| Crystal | Theory | First-electron trap depth [eV] | Optical trap depth E_opt for the first electron [eV] | U_eff [eV] |
|---|---|---|---|---|
| four-coordinate vacancy next to Ti in HfO2 (Δμ(O) = −1.8 eV) | VASP (PBEsol, Makov-Payne) | 1.70 | 2.70 | 0.286 |